First-principles data

formula, space group, case, functional, remark, highest Γ-point phonon frequency [1/cm]
H2MnO2, -, "sheet, +2% biaxial strain in its plane", DFT-r2SCAN, without LO-TO splitting, 3843
Al4SbAs3, #156, -, DFT-PBEsol, without LO-TO splitting, 374